Calculations on wurtzite GaP (P63mc) with DFT-r2SCAN yield an elastic compliance sum S11 + S12 at 0 K of 4.76 1/TPa, an elastic compliance constant s13 at T = 0 K of -0.80 1/TPa and an elastic compliance constant s33 at T = 0 K of 5.35 1/TPa. With r²SCAN+U, we obtain for monoclinic Sr2FeReO6 (No. 12) a percent a-axis strain at 1% volumetric strain of 0.28, a percentage b-axis strain at 1% volumetric strain of 0.33 and an axial strain εc (%) at a volume strain of 1% of 0.32. With r²SCAN+U, we obtain for monoclinic InV(PO4)2 (No. 12) (temp. 300 K) a frequency at which the normalised accumulated lattice thermal conductivity reaches 50% of 73 cm^-1 and a frequency at which the normalised accumulated lattice thermal conductivity reaches 90% of 225 cm^-1. With HSE06 + SOC, we obtain for positive charge carriers (holes) in orthorhombic LaGaO3 (No. 74) a largest ratio of power factor to scattering time at room temperature of 54 ×10¹⁰ W/(m K² s), a largest ratio of power factor to scattering time at 600 K of 82 ×10¹⁰ W/(m K² s) and a largest ratio of power factor to scattering time at 900 K of 91 ×10¹⁰ W/(m K² s).